With PBEsol ΔSCF on r2SCAN+rVV10 geometries, we obtain for an O atom (in C9H21O3Ti; bonded to C and Ti; one of 2 alike) of the adsorbed product of the step O-H* + Ti(OiPr)4 → O-Ti(OiPr)3* + iPrOH on hydroxyl-covered monoclinic ZrO2(001) with a bridging OH density of 7.5 × 10¹⁴ cm⁻² (coverage = 0.93/nm2) (remark: its lab check passed, but had no case like this; the product may have lower forms) an O 1s binding energy (referenced to the vacuum level of the adsorbate-free surface, calibrated to one measured line) of 535.90 eV and a ΔE_B(O 1s) relative to the substrate line of 0.77 eV.
With HSE06 ΔSCF on r2SCAN+rVV10 geometries, we obtain for a surface O atom (bonded to H and Al, and to Si of the adsorbate; donating an H bond to Cl; 0.2 Å above the adsorbate-free surface's top heavy atom) beside reacted SiH2Cl2 (split into ClH2Si (on O) and Cl (on Al)) on OH-terminated α-Al2O3(1-102) with terminal and bridging OH densities of 4.1 and 4.1 nm⁻², respectively (coverage = 0.82/nm2) (remark: its lab check passed, but had no case like this; other products may be lower) an O 1s binding energy (referenced to the vacuum level of the adsorbate-free surface, calibrated to one measured line) of 538.52 eV and a ΔE_B(O 1s) relative to the substrate line of 2.76 eV.
Calculations on an O atom (in C3NiO3; bonded to C; one of 3 alike) of the adsorbed product of the step Ni(CO)4 → Ni(CO)3* + CO on β-Si3N4(0001) with 6.0 NH2 and 6.0 NH per nm² (coverage 0.67 per nm²) with PBEsol ΔSCF on r2SCAN+rVV10 geometries (remark: its lab check passed, but had no case like this; the product may have lower forms; less sure, as electrons probably drifted into a level that the hole pulls down) yield an O 1s binding energy (referenced to the vacuum level of the adsorbate-free surface, calibrated to one measured line) of 537.54 eV.
With PBEsol ΔSCF on r2SCAN geometries, we obtain for an O atom (bonded to 3 Al at 1.70 to 1.86 Å; 2.7 Å from the defect's centre; 3.3 Å into the amorphous Al2O3 from the electrode's outer plane) at interstitial O (1.4 Å outside the electrode's outer plane) in a stack of amorphous Al2O3 film with W(110) top and bottom electrodes and 6.2 × 10¹⁴ cm⁻² of extra oxygen (remark: atoms' shifts narrowly missed their lab check; one small model of the interface; the stack has a lower, rebuilt form; the oxide's binding energies are probably too high) an O 1s XPS peak position in binding energy (E_F = 0, calibrated to one measured peak) of 531.78 eV.